Calculated properties

Compound, System, Method, Remark, NQCC C_Q for Ga-71 [MHz]
reduced-density amorphous InGaZnO4 (ρ = 5.24 g cm⁻³), "Ga atom (bonded to 4 O; 2.62 Å from the defect) at interstitial H (charge -1; as a hydroxyl; nearest metals Zn at 2.4 Å, Zn at 2.4 Å, Ga at 2.6 Å, In at 2.9 Å and In at 3.5 Å)", HSE06 on r²SCAN geometries, "such values missed their lab check; a learned potential made the glass; it may ionize in a larger cell; metals trap two of the electrons, and in HSE06 such forms are almost never as stable as charge +1", 11.6